DFT results

Task: estimate the r2SCANh result for PdGa2Te4 in I4/m.
Answer: calculated energy gap 1.3 eV

Task: estimate the r2SCAN+U result for CuHgO2 in P21/c.
Answer: calculated energy gap 1.6 eV

Q: What does HSE06 give for Ca3MgB8O16 in P21?
A: The calculated energy gap is 8.4 eV.

Task: estimate the HSE06 result for Pt2ThS4 in I41/a.
Answer: calculated energy gap 2.0 eV

Q: What does HSE06 give for ScInS2 in R-3m?
A: The calculated energy gap is 0.8 eV.

Q: What does DD-r2SCANH with spin-orbit coupling give for Rb4CaO3 in Cc?
A: The calculated energy gap is 4.7 eV.

Q: What does r²SCAN give for aluminium diboride in Cmcm?
A: The calculated energy gap is 0.0 eV.

Q: What does DD-r2SCANH with spin-orbit coupling give for CuAuAl2Te4 in I-42m?
A: The calculated energy gap is 1.2 eV.

Q: What does HSE06 give for Ba2Sr2Ga5AlO12Te in C2?
A: The calculated energy gap is 3.0 eV.

Task: estimate the an optimally tuned hybrid with spin-orbit coupling result for Ga3AlN4 in Cm.
Answer: calculated energy gap 4.2 eV
Experiment gives Al0.25Ga0.75N (alloy, amorphous) an optical gap of 4.1 eV (film, from transmission cutoff near 300 nm, UV-visible transmission).

Task: estimate the HSE06 result for Cu3AgSnP10 in R3m.
Answer: calculated energy gap 1.2 eV

Q: What does r²SCAN give for LiMgCoNiGe2 in Pmm2?
A: The calculated energy gap is 0.0 eV.

Task: estimate the HSE06+D3 result for CuHgTeI in Pmma.
Answer: calculated energy gap 2.0 eV

Q: What does HSE06 give for HfSnO4 in Pmmm?
A: The calculated energy gap is 3.8 eV.

Q: What does HSE06+D3 give for RuOCl4 in I4?
A: The calculated energy gap is 2.2 eV.

Q: What does HSE06 give for thallous oxide in P-3m1?
A: The calculated energy gap is 1.0 eV.